Compound  Space group  Method  Result
LiTl2AgSe2  Ibam, no. 72  r2SCAN+rVV10  ⟨V_Bader⟩(Li) 3.6 Å^3; ⟨V_Bader⟩(Tl) 30.2 Å^3; ⟨V_Bader⟩(Ag) 19.6 Å^3; ⟨V_Bader⟩(Se) 31.0 Å^3
C20H17O2P  Cc, no. 9  r2SCAN+rVV10  ⟨V_Bader⟩(C) 11.6 Å^3; ⟨V_Bader⟩(H) 6.3 Å^3; ⟨V_Bader⟩(P) 4.9 Å^3; ⟨V_Bader⟩(O) 17.3 Å^3
CaFeCl6  C2, no. 5  r2SCAN+U+rVV10  ⟨V_Bader⟩(Ca) 13.4 Å^3; ⟨V_Bader⟩(Fe) 9.3 Å^3; ⟨V_Bader⟩(Cl) 29.8 Å^3
K2MgZr2Se6  C2/m, no. 12  r2SCAN+rVV10  ⟨V_Bader⟩(K) 21.8 Å^3; ⟨V_Bader⟩(Mg) 6.1 Å^3; ⟨V_Bader⟩(Zr) 13.4 Å^3; ⟨V_Bader⟩(Se) 36.9 Å^3
C16H12Cl4N2O2  C2/c  r2SCAN+rVV10  ⟨V_Bader⟩(C) 9.2 Å^3; ⟨V_Bader⟩(H) 5.6 Å^3; ⟨V_Bader⟩(O) 16.0 Å^3; ⟨V_Bader⟩(N) 12.3 Å^3; ⟨V_Bader⟩(Cl) 29.3 Å^3
Mg6Sn2N  Fm-3m, no. 225  r2SCAN  ⟨V_Bader⟩(Mg) 7.5 Å^3; ⟨V_Bader⟩(Sn) 52.9 Å^3; ⟨V_Bader⟩(N) 20.7 Å^3
LiSr3TaO6  R-3c, no. 167  r2SCAN  ⟨V_Bader⟩(Li) 3.5 Å^3; ⟨V_Bader⟩(Sr) 16.6 Å^3; ⟨V_Bader⟩(Ta) 8.8 Å^3; ⟨V_Bader⟩(O) 15.5 Å^3
CuMgIn2Te4  I-42m, no. 121  r2SCAN+rVV10  ⟨V_Bader⟩(Cu) 17.6 Å^3; ⟨V_Bader⟩(Mg) 8.0 Å^3; ⟨V_Bader⟩(In) 27.1 Å^3; ⟨V_Bader⟩(Te) 46.5 Å^3